DFT results

At the hybrid DFT (HSE06) level, Au2BiScSe4 [Amm2] shows a calculated energy gap of 0.76 eV.
According to hybrid DFT (HSE06), Al3GaBP5 [Cm] (+1% uniaxial strain along [001]) has a calculated energy gap of 1.79 eV.
According to hybrid DFT (HSE06), Cd4HgSeTe4 [I4mm] (on the lattice of Pb4HgSeTe4) has a calculated energy gap of 0.00 eV.
According to DFT (PBEsol), L21 FeNi2Ga (spins parallel) has a calculated energy gap of 0.00 eV.
According to rVV10, C6H6N2O2Te [P-1] has a calculated energy gap of 2.00 eV.
According to HSE12s, Fe3Pd4 [C2/m] has a calculated energy gap of 0.00 eV.
At the vdW-DF-C09 level, Pb4HgTe5 [I4/mmm] (+2% biaxial strain in the (001) plane) shows a calculated energy gap of 0.00 eV.
As measured, RhAsS (phase not stated) has a band gap of 1.2 eV. At the hybrid DFT (HSE06) level, RhAsS [Pmn21] shows a calculated energy gap of 0.84 eV.